Simulation summary

- monoclinic Ti2AlN3 (space group #12): DFT-PBE V/N 9.3 Å³ per atom
- trigonal SrBi2O6 (space group #162), ε_[0001] = +1.5%, uniaxial: BLYP frequency of the lowest Γ-point optical mode (negative values denote imaginary frequencies) 69.95 cm^-1